When the reaction Mo(C6H6)2 → Mo(C6H6)* + C6H6* at a full inhibitor layer of butanethiol (bound by BuSH → C4H9* + S* + ½ H2; 2.7 per nm²) on clean W(110) (A = 1.48 nm², P = 10 Pa) is calculated with transition-state theory on rev-vdW-DF2//r²SCAN+rVV10 (remark: not checked against measurements; from a constrained structure, not a true saddle; the inhibitors move aside, over an unknown barrier; with estimated vibrations), the log10 of the rate constant of the reaction from the adsorbed state in s⁻¹ (250 °C) is -6.7.
We ran DFT-PBEsol on the silicon vacancy on the Hf/Si-terminated (211) face of Hf2Si in the CuAl2 structure (lowest-energy termination, no surface reconstruction) (remark: not checked against measurements; this ideal face wouldn't be stable in equilibrium) and found that its effective formation energy (against the bulk, stoichiometric crystal at 300 °C) is 0.82 eV.
When an N atom (in C6H18N3Zr; bonded to 2 C and Zr, and to Zr of the surface; N-C 1.46 to 1.47 Å, N-Zr 2.24 Å, N-surface Zr 2.32 Å) of reacted Zr(NMe2)4 (split into C6H18N3Zr (on O and Zr) and C2H6N (on Zr)) on pristine (-111) facet of m-ZrO2 (surface coverage 0.75 nm⁻²) is calculated with r²SCAN on r²SCAN+rVV10 geometries (remark: other products may be lower), the Bader charge of N (ground state) is -1.29 e, the Bader charge of N (with the core hole, counting its charge) is -1.22 e and the adsorbate's gain of Bader electrons with the core hole (which overstates the charge transfer) is 0.25.
When Lu-Si divacancy in LuSi in Cmcm is calculated with DFT-r2SCAN (remark: this method missed its lab check on diffusion in compounds), the migration barrier (along c) is 1.39 eV and the activation energy of diffusion, formation plus migration (along c, stoichiometric crystal at 300 °C) is 4.86 eV.
When the point defect Ni(Al) in alpha-Al2O3 (q = -1, S = 2/2, n_def = 1×10²⁰ cm⁻³, without phonon–carrier scattering, orientational average) is calculated with r²SCAN + T-matrix and Boltzmann transport (remark: this method missed its lab check on dopants that give free carriers; the defect's scattering is probably a little low; leaves out scattering by the defect's spin or reorientation), the lattice thermal conductivity at 300 K (with only the defect's force-constant change) is 37.5 W/(m K).
We ran PBEsol ΔSCF on r²SCAN+rVV10 geometries on a surface Rh atom (bonded to 9 Rh, and to C of the adsorbate; 0.1 Å above the adsorbate-free surface's top heavy atom; one of 5 alike) beside the adsorbed product of the step Ru(dmbd)(CO)3 → Ru(dmbd)(CO)2* + CO* (dmbd = 2,3-dimethylbutadiene) on bare Rh(111) (coverage 1.01 per nm²) (remark: its lab check passed, but had no case like this; the product may have lower forms) and found that its core-level Rh 3d5/2 binding energy (from the Fermi level, calibrated to one measured line) is 306.90 eV and its core-level Rh 3d5/2 binding-energy shift (relative to the substrate's own line) is -0.32 eV.
When the surface reaction CH3CH2OH_ads → CH3CH2O_ads + H_ads on single-crystal Cu(111) is calculated with optB88-vdW//rev-vdW-DF2 (remark: not checked against measurements), the reaction energy (each species adsorbed separately) is -0.07 eV.
When a Br atom (bonded to Hf, and to Hf of the surface; one of 3 alike) of intact adsorbed HfBr4 on hydroxylated monoclinic HfO2 (-111) facet with 2.3 terminal OH and 2.3 μ-OH groups per nm² (surface coverage 0.76 nm⁻²) is calculated with r²SCAN+rVV10 (remark: at best metastable, as a reacted form is lower; a bond of the surface opens), the bond length Br-Hf is 2.78 Å, the bond length Br-Hf (to the surface) is 2.98 Å and the height above the adsorbate-free surface's top heavy atom is 0.8 Å.
When the reaction cyclo[CH(Si)CHCHCHCH]* → (Cp)* + Si* on Ni/Si-terminated NiSi(111) is calculated with harmonic transition-state theory on r²SCAN+rVV10//rev-vdW-DF2 (remark: the same calculation in rev-vdW-DF2 missed its lab check on barriers), the log10 of the forward rate constant in s⁻¹ (200 °C) is 9.3, the log10 of the forward rate constant in s⁻¹ (300 °C) is 10.1, the log10 of the forward rate constant in s⁻¹ (400 °C) is 10.7 and the log10 of the backward rate constant in s⁻¹ (300 °C, per site at unit coverages) is 4.0.
We ran ωB97M-V/C-PCM//B3LYP-D4 on the HF + GeH(GeH3)3 reaction yielding GeHF(GeH3)2 + GeH4 in water (1 M undissociated species in pure water, implicit solvent only) (remark: checked against only a few measurements) and found that its Gibbs energy of reaction at 25 °C is -13.5 kJ/mol.
When the gas-phase reaction YCl3(NHMe2) → YCl3 + HNMe2 is calculated with a collision-limit estimate on r²SCAN-D4//PBE0-D3(BJ) (remark: not checked against measurements), the log10 of an upper bound on the high-pressure rate constant in s⁻¹ (200 °C) is 0.6, the log10 of an upper bound on the high-pressure rate constant in s⁻¹ (300 °C) is 3.6 and the log10 of an upper bound on the high-pressure rate constant in s⁻¹ (400 °C) is 5.8.
We ran HSE06 on r²SCAN geometries on a Ga atom (bonded to 4 O at 1.81 to 1.91 Å) in amorphous InGaZnO_x (In/Ga/Zn molar ratio 1/1/4) (defect-free, melt-quenched sample 2) (remark: such values missed their lab check; a learned potential made the glass) and found that its quadrupole coupling C_Q of ⁷¹Ga is 12.7 MHz.
When the gas-phase conversion of BBr3 to BBr2OCH3 via protonolysis by CH3OH with release of HBr is calculated with CCSD(T)//ωB97X-D3(BJ), the reaction enthalpy at 298 K is -79.8 kJ/mol.
When the fcc Ir(111) / 4 atomic planes of W2N (fcc metal with ordered N in half of its octahedral holes)(001) / fcc Ir(111) junction (listed from the bottom up, matched at 15:5:15 surface cells, strained by up to 2.8%, each crystal's close-packed rows turned from the last one's by 4° then 4°, the two leads aligned) is calculated with DFT-r2SCAN (remark: an idealized interface; a layer is distorted or partly rebuilt), the net Bader charge per area of the lower Ir is -4.6 e/nm², the net Bader charge per area of the W2N is 9.1 e/nm² and the net Bader charge per area of the upper Ir is -4.4 e/nm².
When IrSi thermal ALD (IrCl(CO)3 → SiHCl3 → H2 pulse sequence) on IrSi(011) (Si-terminated, b < a < c) (doses: 10 Pa for 2 s then 100 Pa for 10 s then 100 Pa for 10 s, with 5 s purges) is calculated with a mean-field microkinetic model on RPBE//rev-vdW-DF2 (worse than guessing on published processes) (remark: this model missed its lab check; growth from the precursor alone may be false; the model has no sink for the precursor's carbon, so any that stays limits growth; some by-products' volatility is assumed; self-limited growth, off the film's composition), the net Ir growth per cycle (200 °C) is 1.3 atoms/nm², the net Si growth per cycle (200 °C) is 0.023 atoms/nm², the net Ir growth per cycle (300 °C) is 2.2 atoms/nm², the net Si growth per cycle (300 °C) is 0.062 atoms/nm², the net Ir growth per cycle (400 °C) is 4.7 atoms/nm² and the net Si growth per cycle (400 °C) is 0.00 atoms/nm².
When the reaction N2H4 → NHNH2* + H* (dissociative adsorption) on bare Si(100), with buckled dimers (p(2×2)) (in-plane supercell area of 1.18 nm²) is calculated with r²SCAN+rVV10, the zero-point correction to the activation barrier (from the adsorbed state) is -0.20 eV, the zero-point correction to the transition-state energy (relative to the separated reactants) is -0.10 eV, the zero-point correction to the adsorption energy before reaction is 0.10 eV and the zero-point correction to the reaction energy (from the separated reactants to the product) is -0.05 eV.
When SiHBr adsorbed on Mo/Si-terminated tetragonal MoSi2(110) is calculated with rev-vdW-DF2 (remark: this method missed its lab check; some starts fell apart, so it may be short-lived), the formation energy (against SiH4(g), HBr(g) and H2(g)) is -1.92 eV.
We ran rev-vdW-DF2 on HN(CH3)2/PtSi(011), Si-terminated, axes b < a < c and found that its zero-point energy change on adsorption is 0.09 eV, its net Bader charge on the adsorbate is 0.01 e, its work function change on adsorption (one adsorbate per 1.58 nm²) is -0.92 eV and its highest harmonic wavenumber of the adsorbate is 3240 cm-1.
When the product complex of the gas-phase reaction MoCl5 + Si(OCH3)(OSiH3)3 → Mo(OSi(OSiH3)3)Cl4 + CH3Cl (doublet; second reactant: a molecular model of a methoxy group; surface modeled: silica) is calculated with PW6B95-D3(BJ)//ωB97X-D3(BJ) (remark: not checked against measurements), the enthalpy at 298 K relative to the separated reactants is -100.7 kJ/mol.
When interstitial Co in zinc-blende InP in F-43m (with the pure elements as reservoirs) is calculated with r²SCAN+rVV10 with HSE06 band edges (remark: a lower state may be missing; not checked against measurements), the formation energy with Fermi level in mid gap is 1.61 eV and the most stable charge with Fermi level in mid gap is 1 e.
When the point defect Mo(Ta) in tantalum nitride TaN in P-6m2 is calculated with DFT-r2SCAN (remark: not checked against measurements), the solution energy (against bulk Mo and bulk Ta) is 1.52 eV.
We ran LC-ωPBE-D3(BJ)/SMD//B3LYP-D4 on H3O⁺-assisted cleavage of the Ge–O bond by HF in water for the GeF3-OGe(OH)3 cluster model of GeO2 (microsolvated by 3 additional H2O, c(preassociated etchant) = 1 mol/L, associative path) (remark: this method missed its lab check) and found that its Gibbs energy of the product complex relative to the separated reactants (25 °C) is -29.6 kJ/mol.
When the gas-phase dissociative electron attachment e⁻ + AlCl2(NHMe) → AlCl2 + NHMe⁻ is calculated with r²SCAN-D4//ωB97X-D3(BJ) (remark: not checked against measurements), the thermochemical threshold energy at 0 K is 3.72 eV.
When an O atom (bonded to 3 Ga at 1.82 to 2.04 Å) in amorphous Ga2O3 (defect-free, quenched sample 1) is calculated with r²SCAN with semicore states (remark: such values missed their lab check; a learned potential made the glass), the quadrupole coupling C_Q of ¹⁷O is 4.81 MHz.